Computed values

PBEsol+DMFT gives ZrTiTa12W2 (Fm-3, cubic) a maximum dynamically screened moment of a d shell in the paramagnetic state of 0.106 μ_B, a highest instantaneous on-site magnetic moment of the d electrons of 1.586 μ_B and a mass enhancement factor of 1.011.

r²SCAN gives a (001) film of ScGaAl (about 8 Å thick (on the ordered crystal's own axes), with Cd for the outermost Ga) an E_vac − EF of 3.71 eV.

HSE gives Si substituting for N (site 2 of 2) in Mg3HfTi2N6 (C2/m) (1 in 18) a calculated highest occupied to lowest unoccupied eigenvalue gap of 0.360 eV, a cell spin magnetic moment of 1 μ_B and a largest on-site spin moment of 0.240 μ_B.

r2SCAN+SOC predicts that a Te dopant on a P site (site 5 of 8) in In5Ga3P8 (Cm, monoclinic) (1 out of 24) (remark: doubtful: it includes the strain energy of another functional's geometry) has a substitution energy E_sub of 1.11 eV.